Simulation summary

PBEsol predicts that Ru3PtAl4 in R-3m has a calculated band-gap energy of 0.00 eV.